Formula	System	Method	Remark	Solute binding energy at the most stable site relative to a substitutional site in bulk Al, negative if bound [eV]
Ga segregated at the Σ5 (210)[001] symmetric tilt grain boundary in fcc Al	one solute atom per 0.89 nm²	DFT-r2SCAN	this method missed its lab check	-0.28